Calculations on tetragonal Fe5Zn4 (space group I4/mmm) with r2SCAN meta-GGA yield a bandwidth of hyperbolic dispersion of 0.00 eV and an average interband ε₂ between 800 and 2500 nm of 36. With r2SCAN meta-GGA, we obtain for Ca3Cu2Zn4 (space group C2/m) a bandwidth of hyperbolic dispersion of 0.00 eV and an average interband ε₂ between 800 and 2500 nm of 37. With r2SCAN meta-GGA, we obtain for tetragonal Er2Pd2Pb (space group P4/mbm) a bandwidth of hyperbolic dispersion of 0.00 eV and an average interband ε₂ between 800 and 2500 nm of 35. Calculations on monoclinic Mg4In7Bi (space group C2/m) with r2SCAN meta-GGA yield a bandwidth of hyperbolic dispersion of 0.00 eV and an average interband ε₂ between 800 and 2500 nm of 88. With r2SCAN+rVV10, we obtain for orthorhombic Sb3Te (space group Pmm2) a bandwidth of hyperbolic dispersion of 0.00 eV and an average interband ε₂ between 800 and 2500 nm of 66. Calculations on Ca2AgAu (space group Pmc21) with r2SCAN meta-GGA yield a bandwidth of hyperbolic dispersion of 0.00 eV and an average interband ε₂ between 800 and 2500 nm of 34. With r2SCAN meta-GGA, we obtain for monoclinic Y2Zn2Ga (space group C2/m) a bandwidth of hyperbolic dispersion of 0.00 eV and an average interband ε₂ between 800 and 2500 nm of 41. Calculations on triclinic CuIn2Se3S (space group P1) with r2SCAN+rVV10 yield a bandwidth of hyperbolic dispersion of 0.00 eV and an average interband ε₂ between 800 and 2500 nm of 4.8. With r2SCAN meta-GGA, we obtain for monoclinic Zr2Cu7 (space group C2/m) a bandwidth of hyperbolic dispersion of 0.00 eV and an average interband ε₂ between 800 and 2500 nm of 48. Calculations on monoclinic IrPt2Zn6 (space group C2/m) with r2SCAN meta-GGA yield a bandwidth of hyperbolic dispersion of 0.00 eV and an average interband ε₂ between 800 and 2500 nm of 36. With r2SCAN meta-GGA, we obtain for triclinic Ta7Nb2Pd (space group P-1) a bandwidth of hyperbolic dispersion of 0.00 eV and an average interband ε₂ between 800 and 2500 nm of 60. Calculations on tetragonal Ca2RhPd3Sb4 (space group P-4m2) with r2SCAN meta-GGA yield a bandwidth of hyperbolic dispersion of 0.00 eV and an average interband ε₂ between 800 and 2500 nm of 36.